Simulation summary

V(OH)Cl·2H2O in Cm by r²SCAN+rVV10 => atomic volume 9 A^3/atom
RuPaSb in No. 62 by r2SCAN => atomic volume 24 A^3/atom
Ga2BaGeSe6 in No. 1 by HSEsol => calculated Eg 2.8 eV [experiment: Ga2BaGeSe6 (R3): band gap 2.81 eV]
Y8P3I8 in P-3m1 by r²SCAN+rVV10 => density 5.02 g/cm^3, formation energy ΔEcp relative to the most competing phases 9 meV atom⁻¹, energy of cohesion 4.63 eV atom⁻¹, DOS at the Fermi level 0.33 per eV per atom
CuYBaTe2S in No. 63 by HSE06 => calculated Eg 1.3 eV
NaLiCrO4 in Cmcm by PBE => enthalpy of formation -2.0 eV atom⁻¹
Ga2Fe2La2C in No. 12 by r2SCAN => density 6.65 g/cm^3, formation energy ΔEcp relative to the most competing phases 81 meV atom⁻¹, energy of cohesion 4.72 eV atom⁻¹, DOS at the Fermi level 0.25 per eV per atom
Ca8Ni in Fm-3m by PBE => enthalpy of formation 0.0 eV atom⁻¹